Computed values

Crystal & Symmetry & Functional & Remark & Energy of mixing ΔE_mix (reference states: Cd2Sn2AsSb3 and Cd2Si2AsSb3, both in space group C2) [meV/atom] \\
\hline
Cd2SnSiAsSb3 & P1 & PBEsol+D3(BJ) & doubtful: it includes the strain energy of another functional's geometry & 2.191 \\